amorphous InGaZnO4 of low density (4.75 g/cm³), 11 O atoms (those within 4 Å of the defect) at an O vacancy holding one H (charge +1; as H on metal; the missing O was bonded to 1 In, 2 Ga and 1 Zn; nearest metals Ga at 1.9 Å, Ga at 2.2 Å, In at 2.3 Å, Zn at 2.5 Å and Ga at 3.0 Å)
functional: r2SCAN
remark: not checked against measurements; a learned potential made the glass; without the cell's charged background, about 0.2 eV higher per unit of positive charge
mean initial-state O 1s binding-energy shift (relative to the same atoms without the defect): 0.13 eV